First-principles data

Crystal & Symmetry & Method & Remark & Result \\
\hline
ScRu$_3$Sn$_2$ & P-3m1, No. 164 & SCAN & doubtful & near-Fermi-level density of states (DOS, window half-width ≈ 0.4 eV) 0.475 states/eV per atom \\
L12 VPd$_3$ & - & DFT (LDA) & not the ground state & near-Fermi-level density of states (DOS, window half-width ≈ 0.4 eV) 1.024 states/eV per atom; spin polarization around the Fermi energy 71.54 %; highest spin moment of any atom 1.172 Bohr magnetons \\